hexagonal Ge1 Ni2 Sc2 Si1 (#187) by PET-OMat-S (machine-learned potential) (remark: without LO-TO splitting) -> highest Γ-point phonon frequency 345 cm^-1